Simulation summary

ordered Hg0.5Zn0.5S (space group P3m1), neutral Zn on the Hg site, 36-atom supercell / mBJ / calculated widest gap near the Fermi level 1.760 eV / calculated gap between filled and empty levels 1.760 eV